Computed values

Calculations on a 2D slab of ScSbSeTe2 with DFT-PBE (remark: doubtful) yield an electron affinity (EA) of 4.6 eV.
Calculations on zinc-blende Si0.5Ge0.5 in F-43m, cubic with CHGNet 0.3.0+D3(BJ) (machine-learned potential) yield a volume per atom of 21 Å3/atom.